First-principles data

Within r²SCAN, Au7Si4Y3 (C2/m, monoclinic) is found to have an ε″ (interband, 0.5 eV) of 41, an ε″ (interband, 0.75 eV) of 34, an ε″ (interband, 1 eV) of 24, an ε″ (interband, 1.25 eV) of 26, an ε″ (interband, 1.5 eV) of 26 and an ε″ (interband, 2 eV) of 23.

Within r²SCAN, GeHf2Zn (P2_1/m, monoclinic) is found to have an ε″ (interband, 3 eV) of 12 and an ε″ (interband, 5 eV) of 9.8.

Within r²SCAN, AlAuMg (P-62m, hexagonal) is found to have an ε″ (interband, 3 eV) of 9.1 and an ε″ (interband, 5 eV) of 3.7.

Within r²SCAN, Nb4Tc5Ti (P4/mmm, tetragonal) is found to have an ε″ (interband, 3 eV) of 31 and an ε″ (interband, 5 eV) of 19.